| Formula | Symmetry | System | Functional | Remark | Result |
|---|---|---|---|---|---|
| Na2TaNbO6 | R-3 | - | MACE-MPA-0+D3(BJ) (machine-learned potential) | without LO-TO splitting | highest phonon wavenumber at q = 0 (without LO–TO splitting) 926 cm^-1 |
| diaspore-type HScO₂ | - | - | DFT (PBE) | - | G_Hill 57.60 GPa; Hill-averaged Young's modulus 144.6 GPa; Poisson's ratio (Hill) 0.255; longitudinal sound velocity vl (polycrystalline) 7.393 km/s; vt (polycrystal) 4.239 km/s |
| Hg₃Zn₂SeTe₄ | R3m | - | PBE+rVV10L | - | computed bandgap energy 0.00 eV |
| HfTiGeSi₃ | C2 | +1.2% biaxial strain in the (001) plane | PW91 | - | computed bandgap energy 0.00 eV |